Calculated properties

Compound, Space group, System, Method, Remark, Result
Zn2AgSc, "F-43m, No. 216", -, r²SCAN, -, DOS near EF (about ±0.4 eV) 0.392 states/eV per atom
Co7Ge3Si, P3m1, "Fe substituting for Co (next to 6 Co, 2 Ge and 3 Si), 1 in 21", r²SCAN+rVV10, "doubtful: the cells may differ in a second way, such as a distortion that only some of them made, so their differences needn't come from the stated change", DOS near EF (about ±0.4 eV) 0.688 states/eV per atom; spin polarization near EF -35.81 %
Lu2Ru2O7, Fd-3m, "Pb substituting for Ru, 1 in 8", r²SCAN, -, DOS near EF (about ±0.4 eV) 0.184 states/eV per atom; spin polarization near EF -97.24 %; total spin magnetic moment of the cell 14 μ_B; maximum site-projected spin moment 1.360 μ_B
Al2CuAg2, "Imm2, No. 44", "neutral Al-on-Cu antisite, 35-atom host supercell", r²SCAN+SOC, -, DOS near EF (about ±0.4 eV) 0.287 states/eV per atom
AlInBSb3, "Imm2, No. 44", "neutral In vacancy, 30-atom host supercell", PBEsol, -, DOS near EF (about ±0.4 eV) 0.207 states/eV per atom
Cu2C3S3, P-1, -, SG4, -, DOS near EF (about ±0.4 eV) 0.215 states/eV per atom
Sc4SbTe4, "C2/m, No. 12", -, HSE06, -, DOS near EF (about ±0.4 eV) 0.285 states/eV per atom
Ir7Ru, "Fm-3m, No. 225", "neutral Ir vacancy (next to 12 Ir), 32-atom host supercell", HSE06, -, DOS near EF (about ±0.4 eV) 0.726 states/eV per atom
Ta3W4Mo2, P-3m1, "neutral Mo vacancy, 36-atom cell", r²SCAN, -, DOS near EF (about ±0.4 eV) 0.598 states/eV per atom
ZnAu3, "P-6m2, No. 187", "Cd-for-Zn substitution, 1/9 substitution", HSE06, doubtful, DOS near EF (about ±0.4 eV) 0.330 states/eV per atom
Y4SrSe5, "R-3m, No. 166", "neutral Se vacancy (site 1 of 3), 30-atom host supercell", PBEsol, -, DOS near EF (about ±0.4 eV) 0.427 states/eV per atom
ordered Sn0.5Si3.5C, "Cm, No. 8", -, rev-vdW-DF2, -, DOS near EF (about ±0.4 eV) 0.046 states/eV per atom
SnGaAu4Sb2, "I4/mmm, No. 139", -, SCAN+rVV10, -, DOS near EF (about ±0.4 eV) 0.429 states/eV per atom
CuIr2La2, "C2/m, No. 12", -, HSE12s, -, DOS near EF (about ±0.4 eV) 0.469 states/eV per atom
Mn2Al5Cd7, C2, -, PBEsol, -, DOS near EF (about ±0.4 eV) 0.469 states/eV per atom; spin polarization near EF -30.33 %; maximum site-projected spin moment 1.937 μ_B
Al6Rh2Co3Pt, "Amm2, No. 38", -, PBEsol, -, DOS near EF (about ±0.4 eV) 0.472 states/eV per atom; maximum site-projected spin moment 0.546 μ_B; mixing energy relative to PtCo5Al6 and PtRh5Al6 in the Cmmm structure 16.93 meV per atom
ScPt4Al3, R-3m, "neutral Pt-on-Sc antisite, 32-atom cell", N12, -, DOS near EF (about ±0.4 eV) 0.344 states/eV per atom
Mo4Zr4CN7, "Pm, No. 6", "neutral N interstitial, 32-atom host supercell", GAM, -, DOS near EF (about ±0.4 eV) 0.359 states/eV per atom
Nb2In, I4/mmm, -, HSE06, -, DOS near EF (about ±0.4 eV) 0.597 states/eV per atom
CoScP, "P31m, No. 157", -, rMS-RPBEl, -, DOS near EF (about ±0.4 eV) 0.399 states/eV per atom; spin polarization near EF -37.21 %; maximum site-projected spin moment 1.074 μ_B
CrB-type NiB, -, -, optPBE-vdW, -, DOS near EF (about ±0.4 eV) 0.342 states/eV per atom
spinel VMg2O4, -, -, v2-sregTM, -, DOS near EF (about ±0.4 eV) 0.365 states/eV per atom; spin polarization near EF 100 %; maximum site-projected spin moment 0.972 μ_B
Al2ZnSc2, "P4/mbm, No. 127", "Ga-for-Al substitution, 1/16 substitution", HSE06, -, DOS near EF (about ±0.4 eV) 0.368 states/eV per atom
Ni2PdSi2, "P4/mbm, No. 127", -, PBEsol, -, DOS near EF (about ±0.4 eV) 0.179 states/eV per atom
Ta2GaC MAX phase, P63/mmc, "Pb substituting for Ta, 1 in 16", HSEsol, -, DOS near EF (about ±0.4 eV) 0.298 states/eV per atom
Rh8ReNb7, "I4/mmm, No. 139", middle dopant–dopant configuration, r²SCAN, -, DOS near EF (about ±0.4 eV) 0.727 states/eV per atom
Ga4Pt6La, "P-6m2, No. 187", "Hg-for-Ga substitution (9-fold site), 1/12 substitution", r²SCAN, -, DOS near EF (about ±0.4 eV) 0.391 states/eV per atom
rock-salt ScS, Fm-3m, -, vdW-DF2, -, DOS near EF (about ±0.4 eV) 0.672 states/eV per atom
ordered Hf2BiAs0.5P0.5, "P-3m1, No. 164", -, LAK, -, DOS near EF (about ±0.4 eV) 0.267 states/eV per atom
Ru5Si3, "Pbam, No. 55", "Sb-for-Si substitution (8-fold site), 1/12 substitution", HISS, -, DOS near EF (about ±0.4 eV) 0.353 states/eV per atom
In2Pt, "Fm-3m, No. 225", -, r²SCAN, -, DOS near EF (about ±0.4 eV) 0.366 states/eV per atom
Al2LaBaGe2, "P-3m1, No. 164", -, PBEsol, -, DOS near EF (about ±0.4 eV) 0.459 states/eV per atom